crystal; symmetry; method; result
rhombohedral cobalt hexafluorozirconate; -; r²SCAN+U; "average Co Bader charge 1.61 e; average Zr Bader charge 2.91 e; average F Bader charge -0.75 e"
ordered TaW0.75Mo0.25; Pmmm, No. 47; r²SCAN; "average Ta Bader charge 0.67 e; average W Bader charge -0.73 e; average Mo Bader charge -0.48 e"